First-principles data

monoclinic ZrO2, (Nb_Zr–O_i) defect complex, charge 0, spin 1/2, about C1 symmetry, nucleus: Zr with 8 O at 2.05 to 2.38 Å, 2.19 Å from the atom with the most spin by HSE06 (remark: this charge is never the stable one; the isotropic part is numerically unsure by about 3 MHz; the isotropic part lacks core polarization) => ⁹¹Zr isotropic hyperfine coupling constant 12.3 MHz